At the r²SCAN+rVV10 level, P21/c ZrO2 with 12.5% of the cations replaced by Ce (clamped to the polar phase's (001) plane at 0% biaxial strain, in its own lowest orientation, one quasi-random Zr28Ce4O64 cell) shows a β of 98.2 °, a cell volume normalised by the number of cation sites of 35.70 Å^3 and a half the trace of the in-plane stress tensor (tensile positive) of -1.1 GPa.

According to r²SCAN+rVV10, Sr-doped m-Hf0.5Zr0.5O2 (P21/c), 6.25 cat% Sr, with 3.12% compensating O vacancies (clamped to the polar phase's (001) plane at 0% biaxial strain, in its own lowest orientation, one quasi-random Hf15Zr15Sr2O62 cell) has a β of 98.2 °, a cell volume normalised by the number of cation sites of 34.80 Å^3 and a half the trace of the in-plane stress tensor (tensile positive) of -0.9 GPa.

At the r²SCAN+rVV10 level, Mn-doped m-Hf0.5Zr0.5O2 (P21/c), 3.12 cat% Mn, with 1.56% compensating O vacancies (stress-free, one quasi-random Zr16Hf15MnO63 cell) shows a β of 99.3 °, a cell volume normalised by the number of cation sites of 34.67 Å^3 and a net spin magnetization per simulation cell (FM initial moments) of 5 μB.

At the r²SCAN+rVV10 level, P21/c-HfO2 (clamped to the polar phase's (011) plane at +2% biaxial strain, in its own lowest orientation) shows a β of 94.2 °, a cell volume normalised by the number of cation sites of 32.64 Å^3 and a half the trace of the in-plane stress tensor (tensile positive) of -4.1 GPa.

At the r²SCAN+rVV10 level, the P21/c monoclinic phase of HfO2 with Sc dopants on 6.25% of cation sites and W co-dopants on 3.12% (stress-free, one quasi-random Hf29Sc2WO64 cell) shows a β of 99.3 ° and a cell volume normalised by the number of cation sites of 34.10 Å^3.